Calculated properties

[r²SCAN] Ca5Rh19P12 (calcium rhodium phosphide) (P-62m, No. 189): formation energy = -1.03 eV/atom
[r2SCAN+rVV10] C4H16Cl6N2Ti (Pnnm, No. 58): formation energy = -0.66 eV/atom
[r2SCAN+rVV10] Cd3PCl3 (Pnma): formation energy = -0.97 eV/atom
[r²SCAN] YTa6Sn6 intermetallic (P6/mmm, No. 191): formation energy = -0.24 eV/atom